DFT results

r²SCAN run on Cu3Pd4Ge2 (C2/m) finished: heat of formation = -0.3 eV atom⁻¹
r²SCAN run on PtScSi (P-6m2) finished: heat of formation = -1.2 eV atom⁻¹
r²SCAN run on Rh6MnSc (P4/mmm) finished: heat of formation = -0.4 eV atom⁻¹
r²SCAN+rVV10 run on UPb2S4 (Pbam) finished: heat of formation = -1.1 eV atom⁻¹
r²SCAN run on AcCs2IO6 (R-3m) finished: heat of formation = -1.8 eV atom⁻¹
r²SCAN+U run on Ni3Cr2Ti(PO4)6 (R3) finished: heat of formation = -2.2 eV atom⁻¹
r²SCAN run on RhPdPt4 (Fddd) finished: heat of formation = 0.0 eV atom⁻¹
r²SCAN+rVV10 run on Y3InS (Pnma) finished: heat of formation = -1.2 eV atom⁻¹
r²SCAN+rVV10 run on Ba3Br5Cl (C2/c) finished: heat of formation = -2.6 eV atom⁻¹
r²SCAN+rVV10 run on InScZnTe3 (Pnma) finished: heat of formation = -0.8 eV atom⁻¹
r²SCAN run on NbZrYN3 (P21/m) finished: heat of formation = -1.7 eV atom⁻¹
r²SCAN run on RuFeMg2As2 (C2/m) finished: heat of formation = -0.4 eV atom⁻¹